Simulation summary

Task: estimate the PET-OMat-S (machine-learned potential) result for Au3Bi2In (space group Cmcm).
Answer: formation energy -0.11 eV per atom